Computed values

SnPbMg2Te4 (Pmm2) by DFT-PBEsol (remark: doubtful) → static relative permittivity 76.4